crystal  case  method  remark  reactant E$_{ad}$ (negative for exothermic adsorption) [eV]  final-state energy with the by-product desorbed, referenced to the isolated reactants [eV]  energy of the adsorbed products relative to the separated reactants, prior to desorption [eV]
(0001) face of β-Si$_3$N$_4$ bearing 6.0 NH$_2$ and 6.0 NH per 100 Å²  reaction N-H* + SiBr4 → N-SiBr3* + HBr (first ligand exchange), computational cell spanning 1.50 nm^2  r2SCAN+rVV10  not checked against measurements  -0.44  -0.39  -0.31